r²SCAN predicts that Ni3AuO in Pm-3m has an electronic density of states near the Fermi level (within about 0.2 eV) of 1.088 states/eV per atom, an arithmetic mean of the Voigt and Reuss shear moduli of 52.95 GPa, an E_VRH of 146.1 GPa, an elastic modulus C11 of 299.3 GPa, an elastic modulus C12 of 152.7 GPa and an elastic modulus C44 of 42.50 GPa.
r2SCAN+D3(BJ) predicts that AlSe (aluminum monoselenide) in P6₃mc, No. 186 has a calculated smallest valence-to-conduction band gap at the same k-point of 2.709 eV.
r²SCAN gives L10 NiFe in P4/mmm a calculated energy band gap of 0.00 eV.
r2SCAN+rVV10 predicts that Hf2SnSe3Te3 in P3m1 (remark: doubtful: the average over energy may be far from the value at the Fermi level itself, and can even change the other way) has an electronic density of states near the Fermi level (within about 0.2 eV) of 0.173 states/eV per atom.
GW (G0W0@r2SCAN) gives BTe3O3F15 in P63/m (-1.5% biaxial strain in the (0001) plane) a calculated smallest valence-to-conduction band gap at the same k-point of 9.091 eV.
r²SCAN gives Hf₇Te in Fm3̄m, No. 225 a bulk modulus K of 111 GPa.
r2SCAN+D3(BJ) gives C16H10HgN4O2 in P-1 an E_f of -0.10 eV per atom.
PBEsol+DMFT predicts that Ni₅CuAl₄ in P4/mmm, No. 123 has a maximum long-time d-shell magnetic moment in the paramagnetic phase of 0.062 Bohr magnetons, a max. instantaneous d moment of 0.941 Bohr magnetons and a quasiparticle mass enhancement factor m*/mb of 1.204.
PBEsol predicts that Co₅CuAg₆ in Cmmm, No. 65 has a total magnetic moment per atom of 0.72 Bohr magnetons per atom.
rev-vdW-DF2 gives CaYAu2Sn2 in P-3m1 a calculated energy band gap of 0.00 eV.
PET-OMat-S (machine-learned potential) gives PdTi₂Te₄ in C2/m, No. 12 an arithmetic mean of the Voigt and Reuss shear moduli of 28.91 GPa, an E_VRH of 74.16 GPa, a polycrystalline Poisson's ratio ν (Hill average) of 0.282, a longitudinal wave velocity of the polycrystalline aggregate of 3.696 km/s, an isotropic aggregate VS of 2.035 km/s and a Debye temperature from elastic constants of 233.4 K.
SevenNet-0 (machine-learned potential) predicts that Pt3Ni3Mg2 in Pmmm has an arithmetic mean of the Voigt and Reuss shear moduli of 42.47 GPa, an E_VRH of 117.0 GPa, a polycrystalline Poisson's ratio ν (Hill average) of 0.377, a longitudinal wave velocity of the polycrystalline aggregate of 4.212 km/s, an isotropic aggregate VS of 1.872 km/s and a Debye temperature from elastic constants of 261.7 K.
PET-MAD-S 1.6 (machine-learned potential) gives Rb2CaMgSb2 in P-4m2 (+1% uniaxial strain along [001]) an average volume per atom of 37.3 Å³ per atom.
PBEsol gives InGaAl₅P₇ in R3m, No. 160 an arithmetic mean of the Voigt and Reuss shear moduli of 43.96 GPa, an E_VRH of 112.1 GPa, an elastic modulus C11 of 149.9 GPa, an elastic modulus C12 of 53.77 GPa and an elastic modulus C13 of 44.97 GPa.
r2SCAN+rVV10 predicts that SiSe in Cmc21 has an E_f of -0.33 eV per atom.
PBEsol gives Sc₅As₄Se in Immm, No. 71 an E_f of -1.50 eV per atom.